LiFe5O8 (F-43m) was studied in r²SCAN+U, where its magnetization M equals 1.07 μ_B/atom. As measured, Li0.5Fe2.5O4 (alloy, spinel) has a saturation moment per atom of 0.371 μB (extrapolated to 0 K). Within GGA-PBEsol, Li2NdTe2 (P-3m1) is found to have a volume of 25.6 Å³ per atom. Within r²SCAN0, SrCaHf2O6 (Imm2) is found to have a volume of 13.1 Å³ per atom. Within r²SCAN, LiMn6Ge4Si2 (P6/mmm) is found to have a magnetization M of 1.08 μ_B/atom. Cs3CrMn2As3 (Cmme) was studied in r²SCAN, where its maximum atomic magnetic moment μ_max equals 4.07 μ_B, its magnetisation μ0M equals 0.00 T, its spin polarization ratio at the Fermi energy (absolute value) equals 0.0 % and its energetic preference for ferromagnetism over the lowest-lying alternative ordering equals -215.9 meV per magnetic atom. Within r²SCAN+D4, YTeBr (Pmmn) is found to have a first-step mass loss due to Br release of 6.7 %. Within r²SCAN, Bi2Ir2O7 (Fd-3m) is found to have a formation energy of -1.11 eV/atom. CsFeF4 (P4/mmm) was studied in HSE, where its formation energy equals -2.82 eV/atom. Mn9O8Cl2 (P-4m2) (transition: Curie) was studied in r²SCAN fit to orders, where its Weiss temperature θ from a fit to spin-configuration energies equals -1642 K. CsRbP3 (Fmmm) was studied in r²SCAN, where its formation energy equals -0.59 eV/atom. MnAu2 (I4/mmm) (double counting: fixed, kelvin: 600) was studied in PBEsol+DMFT at 600 K with a fixed double counting, paramagnetic, where its DMFT bandgap Eg in the PM phase equals 0.0 eV, its largest PM-state long-lived site magnetic moment along one axis calculated with DMFT equals 3.9 μ_B and its largest equal-time local moment along one axis in DMFT equals 4.00 μ_B. Within r²SCAN+rVV10, Hg3IBr5 (P31m) is found to have a magnetization M of 0.00 μ_B/atom.